Calculated properties

We ran DD-PBE0 on HSE06 geometries on a Nb dopant on a Ga site (NbGa) in hexagonal gallium mononitride (charge 0, spin 1, about C3v symmetry, nucleus: Ga with 4 N at 1.93 to 1.95 Å, 3.24 Å from the atom with the most spin, mean of 6 alike) (remark: the isotropic part lacks core polarization) and found that its isotropic hf interaction constant a of ⁶⁹Ga is 52.7 MHz and its anisotropic part (A∥ − a_iso)/2 of the ⁶⁹Ga hyperfine interaction is 1.77 MHz. When a complex of an In dopant on a Ga site and a Ga vacancy (InGa–VGa) in beta-gallium sesquioxide (charge -1, spin 1, on the Ga site with 4 O at a mean 1.84 Å and the Ga site with 6 O at a mean 2.00 Å, about Cs symmetry, nucleus: Ga with 6 O at 1.92 to 2.10 Å, 8.52 Å from the atom with the most spin, mean of 2 alike) is calculated with DD-PBE0 on HSE06 geometries (remark: the isotropic part lacks core polarization), the isotropic hf interaction constant a of ⁶⁹Ga is -43.5 MHz and the anisotropic part (A∥ − a_iso)/2 of the ⁶⁹Ga hyperfine interaction is -0.22 MHz.